Q: What does r²SCAN give for the (213̄1) η-Cu₂In surface (In-terminated, with Cu beneath)?
A: The electron work function is 4.31 eV.

Q: What does r²SCAN give for the (100) L21 Co₂VGa surface (terminated by half a plane of Co, with VGa beneath)?
A: The electron work function is 4.14 eV.

Q: What does r²SCAN give for a (101̄1)-oriented surface of trigonal Li₉Al₄Sn₅ intermetallic (space group P3̄m1) (Sn-terminated, with Li beneath)?
A: The electron work function is 3.98 eV.

Q: What does r²SCAN give for the (111) L21 Ru₂FeSi surface (terminated by half a plane of Si, with Ru beneath)?
A: The electron work function is 4.71 eV.

Q: What does r²SCAN give for a (001)-oriented surface of tetragonal titanium platinum bismuth antimonide (Ti₃Pt₄Bi₂Sb₂) (space group I4̄2m) (terminated by half a plane of Pt, with TiBi₂ beneath)?
A: The electron work function is 4.51 eV.

Task: estimate the r²SCAN result for a (0001)-oriented surface of rhombohedral hafnium zirconium nitride (HfZr₃N₄) (space group R3̄m) (terminated by half a plane of Hf, with N beneath).
Answer: electron work function 4.19 eV

Task: estimate the r²SCAN result for a (100)-oriented surface of tetragonal Sr₂MgGa₇ intermetallic (space group P4̄m2) (SrMgGa₃-terminated, with SrGa₄ beneath).
Answer: electron work function 3.69 eV

Task: estimate the r²SCAN result for a (001)-oriented surface of tetragonal ZrIn intermetallic (space group P4/mmm) (Zr-terminated, with In beneath).
Answer: electron work function 4.26 eV

Q: What does r²SCAN give for the (100) surface of L12 ZrIr3 (space group Pm-3m) (ending in half a plane of Ir over ZrIr)?
A: The electron work function is 4.54 eV.

Q: What does r²SCAN give for the (001) surface of La2PdGa10 (space group I4/mmm) (ending in La over Ga)?
A: The electron work function is 2.58 eV.

Task: estimate the r²SCAN result for the (10-10) surface of SrAu6In4 (space group P-6) (ending in half a plane of Au over Au, In, In, Au, Au and Sr).
Answer: electron work function 4.35 eV

Task: estimate the r²SCAN result for a (100)-oriented surface of tetragonal IrAu₄Zn₅ intermetallic (space group P4/mmm) (terminated by 5 Zn, with IrAu₄ beneath).
Answer: electron work function 3.64 eV

Q: What does r²SCAN give for a (001)-oriented surface of monoclinic silver copper fluoride (AgCu₃F₉) (space group P2₁/m) (Ag-terminated, with 2 F beneath)?
A: The electron work function is 6.77 eV.

Q: What does r²SCAN give for a (011̄2)-oriented surface of rhombohedral Y₂Mg₁₇ intermetallic (space group R3̄m) (terminated by Mg (out of 3 Mg), with 3 Mg and 3 Mg beneath)?
A: The electron work function is 3.72 eV.

Task: estimate the r²SCAN result for the (0001) surface of PrAgPb (space group P63mc) (ending in Ag over Pb).
Answer: electron work function 4.73 eV

Task: estimate the r2SCAN+rVV10 result for a (101̄)-oriented surface of monoclinic lanthanum yttrium antimonide (LaY₅Sb₆) (space group C2/m) (LaY₅Sb₆-terminated, with LaY₅Sb₆ beneath).
Answer: electron work function 4.06 eV

Task: estimate the r2SCAN+rVV10 result for a (101)-oriented surface of tetragonal yttrium zirconium antimonide (YZrSb) (space group I4/mmm) (terminated by half a plane of Y, with Sb beneath).
Answer: electron work function 3.69 eV

Q: What does r²SCAN give for a (101̄0)-oriented surface of trigonal barium calcium iridium oxide (Ba₃CaIr₂O₉) (space group P3̄m1) (BaCaO-terminated, with 2 O beneath)?
A: The electron work function is 1.32 eV.

Q: What does r²SCAN give for the (11-20) surface of Ba3CrS5 (space group P63/mcm) (ending in S over 2 Ba)?
A: The electron work function is 2.48 eV.

Task: estimate the r²SCAN result for a (100)-oriented surface of monoclinic vanadium nickel phosphide (VNi₄P₁₆) (space group C2/c) (P-terminated, with P and 2 Ni beneath).
Answer: electron work function 5.30 eV

Q: What does r²SCAN give for a (100)-oriented surface of cubic yttrium copper oxide (YCu₇O₁₂) (space group Im3̄) (YCu₃O₄-terminated, with 2 O beneath)?
A: The electron work function is 4.90 eV.

Q: What does r²SCAN give for a (001)-oriented surface of tetragonal Sr₂PdZn₃Ga₄ intermetallic (space group P4̄m2) (Sr-terminated, with Zn beneath)?
A: The electron work function is 2.55 eV.

Task: estimate the r2SCAN+rVV10 result for the (01-15) surface of NiPtF2 (space group R-3m) (ending in F over Ni).
Answer: electron work function 4.99 eV

Q: What does r²SCAN give for a (101̄1)-oriented surface of hexagonal CoRu₃ intermetallic (space group P6̄m2) (Ru-terminated, with Ru and Co beneath)?
A: The electron work function is 4.80 eV.

Task: estimate the r²SCAN result for the (010) surface of La8CoRuRh2 (space group P2/m) (ending in half a plane of La2Rh over La2Co).
Answer: electron work function 2.74 eV

Task: estimate the r²SCAN result for the (111) surface of Co2TiGe (space group Fm-3m) (ending in Ti over Co).
Answer: electron work function 3.01 eV

Task: estimate the r²SCAN result for the (110) surface of A15 Zr3Sn (space group Pm-3n) (ending in Zr over Zr and Zr).
Answer: electron work function 3.27 eV

Q: What does r²SCAN give for a (101̄)-oriented surface of monoclinic scandium sulfide (Sc₅S₆) (space group C2/m) (Sc₅S₆-terminated, with Sc₅S₆ beneath)?
A: The electron work function is 3.19 eV.

Task: estimate the r²SCAN result for the (10-11) surface of Zr2NiAl3 (space group R-3m) (ending in NiAl2 over Zr).
Answer: electron work function 4.59 eV

Q: What does r²SCAN give for the (101) triclinic RuSi₄P₄ surface (space group P1) (terminated by half a plane of P, with Si beneath)?
A: The electron work function is 4.54 eV.

Task: estimate the r²SCAN result for the (100) surface of ScRu2Al (space group P4/mmm) (ending in RuAl over ScRu).
Answer: electron work function 4.71 eV

Q: What does r²SCAN give for a (010)-oriented surface of orthorhombic Co₂C (dicobalt carbide) (space group Pnnm) (Co-terminated, with C beneath)?
A: The electron work function is 4.14 eV.